Calculated properties

TaCrN [#157], (10$\bar{1}$0) surface, 4.4 Å film / DFT (r2SCAN) / average nearest-neighbor distance: 1.955 Å / film thickness (nucleus to nucleus): 2.987 Å / minimum interatomic distance: 1.934 Å
MnFe$_{3}$PtNi$_{3}$ [#44], (010) surface, 9.0 Å film / DFT (r2SCAN) / average nearest-neighbor distance: 2.469 Å / film thickness (nucleus to nucleus): 7.994 Å / minimum interatomic distance: 2.371 Å
WMoCr [#129], (100) surface, 6.1 Å film / DFT (r2SCAN) / average nearest-neighbor distance: 2.468 Å / film thickness (nucleus to nucleus): 4.440 Å / minimum interatomic distance: 2.332 Å
CrRu3 [P-6m2], (11-20) surface, 6.7 Å film / DFT (r2SCAN) / average nearest-neighbor distance: 2.444 Å / film thickness (nucleus to nucleus): 5.243 Å / minimum interatomic distance: 2.346 Å
Hf$_{3}$Pd$_{2}$NiGaAl$_{2}$ [#38], (010) surface, 6.1 Å film / DFT (r2SCAN) / average nearest-neighbor distance: 2.589 Å / film thickness (nucleus to nucleus): 4.453 Å / minimum interatomic distance: 2.469 Å
MoNi$_{4}$ [#87], (101) surface, 8.9 Å film / DFT (r2SCAN) / average nearest-neighbor distance: 2.429 Å / film thickness (nucleus to nucleus): 8.112 Å / minimum interatomic distance: 2.398 Å
Sc$_{4}$NbCo$_{5}$ [#123], (101) surface, 12.1 Å film / DFT (r2SCAN) / average nearest-neighbor distance: 2.594 Å / film thickness (nucleus to nucleus): 11.46 Å / minimum interatomic distance: 2.424 Å
Zr$_{2}$NbSe$_{6}$ [#12], two-dimensional structure, 2 layers / r2SCAN+D3(BJ) / average nearest-neighbor distance: 2.642 Å / height difference Δz between the highest and lowest atoms: 9.586 Å / mean spacing of neighbouring layers: 6.355 Å
Ti$_{2}$WRh [#123], (110) surface, 8.7 Å film / DFT (r2SCAN) / average nearest-neighbor distance: 2.632 Å / film thickness (nucleus to nucleus): 6.518 Å / minimum interatomic distance: 2.566 Å
PtV$_{2}$Se$_{6}$ [#12], two-dimensional structure, 1 layer / r2SCAN+D3(BJ) / average nearest-neighbor distance: 2.478 Å / height difference Δz between the highest and lowest atoms: 3.287 Å / lattice parameter along the a axis: 3.444 Å / lattice constant b: 18.35 Å
VMo$_{2}$C$_{2}$ [#166], (11$\bar{2}$0) surface, 7.4 Å film / DFT (r2SCAN) / average nearest-neighbor distance: 2.009 Å / film thickness (nucleus to nucleus): 6.091 Å / minimum interatomic distance: 1.945 Å
TaAl6, (101) film, about 8 Å thick ({771} on the underlying cubic axes), with In for the outermost Al / DFT-PBEsol / average nearest-neighbor distance: 2.748 Å / height difference Δz between the highest and lowest atoms: 8.943 Å / shortest interatomic distance between a substituted site and the remainder of the film: 2.895 Å
ordered Ta$_{0.6}$Nb$_{0.4}$C [#71], (010) surface, 4.4 Å film / DFT (r2SCAN) / average nearest-neighbor distance: 2.139 Å / film thickness (nucleus to nucleus): 2.321 Å / minimum interatomic distance: 2.117 Å
wolframite indium orthotantalate [#13], (001) surface, 5.2 Å film / DFT-PBEsol / average nearest-neighbor distance: 1.909 Å / film thickness (nucleus to nucleus): 4.288 Å / minimum interatomic distance: 1.822 Å
HfWSi, film with its surfaces parallel to the (100) planes, about 10 Å thick, with Ta for the outermost Hf / DFT-PBEsol / average nearest-neighbor distance: 2.545 Å / height difference Δz between the highest and lowest atoms: 8.942 Å / shortest interatomic distance between a substituted site and the remainder of the film: 2.558 Å
Ga$_{2}$AlAsSe$_{3}$ [#8], (010) surface, 5.8 Å film / hybrid DFT (HSE06) / average nearest-neighbor distance: 2.347 Å / film thickness (nucleus to nucleus): 6.108 Å / minimum interatomic distance: 2.303 Å
PtAu$_{3}$ [#47], (110) surface, 7.0 Å film / DFT (r2SCAN) / average nearest-neighbor distance: 2.810 Å / film thickness (nucleus to nucleus): 4.856 Å / minimum interatomic distance: 2.737 Å
BaCuGa2 [Cmcm], (110) surface, 7.8 Å film / DFT-PBEsol / average nearest-neighbor distance: 2.647 Å / film thickness (nucleus to nucleus): 6.102 Å / minimum interatomic distance: 2.411 Å
Ag$_{3}$Te [#221], (111) surface, 9.8 Å film / DFT (r2SCAN) / average nearest-neighbor distance: 2.919 Å / film thickness (nucleus to nucleus): 8.052 Å / minimum interatomic distance: 2.842 Å
Cu2Sn3 [P63/mmc], (0001) surface, 12.6 Å film / DFT (r2SCAN) / average nearest-neighbor distance: 2.635 Å / film thickness (nucleus to nucleus): 10.87 Å / minimum interatomic distance: 2.528 Å
NbNiSi [#62], (001) surface, 14.0 Å film / DFT (r2SCAN) / average nearest-neighbor distance: 2.400 Å / film thickness (nucleus to nucleus): 12.75 Å / minimum interatomic distance: 2.265 Å
CoCuSn2 [P-3m1], (10-10) surface, 3.4 Å film / DFT (r2SCAN) / average nearest-neighbor distance: 2.563 Å / film thickness (nucleus to nucleus): 2.081 Å / minimum interatomic distance: 2.540 Å
VMoFe$_{2}$ [#123], (110) surface, 3.9 Å film / DFT-PBEsol (remark: doubtful) / average nearest-neighbor distance: 2.362 Å / film thickness (nucleus to nucleus): 2.553 Å / minimum interatomic distance: 2.327 Å
W$_{4}$Ni$_{9}$ [#166], (10$\bar{1}$1) surface, 11.8 Å film / DFT (r2SCAN) / average nearest-neighbor distance: 2.384 Å / film thickness (nucleus to nucleus): 11.28 Å / minimum interatomic distance: 2.276 Å